Computed values

crystal; space group; case; method; remark; maximum zone-center phonon frequency (no LO-TO splitting) [1/cm]
VFeRhPt; Pmmm; +0.5% uniaxial strain along [001]; DFT-PBEsol; "doubtful; without LO-TO splitting"; 230
YPdAs; P63mc; -; PET-OMAD-S (machine-learned potential); without LO-TO splitting; 230
CdSiPSb; I212121; -; DFT-PBEsol; without LO-TO splitting; 430
Al2GeS; I-42d; -; DFT-PBEsol; without LO-TO splitting; 388
YZrF6; Fm-3m; -; vdW-DF-cx; without LO-TO splitting; 547
NbAuAl2; P4/mmm; -1% biaxial strain in the (100) plane; DFT-PBEsol; without LO-TO splitting; 340
Cu3AlS4; I-42m; +1.5% uniaxial strain along [001]; DFT-PBEsol; without LO-TO splitting; 424
methane; I-43m; -; HSE06+D3; without LO-TO splitting; 3164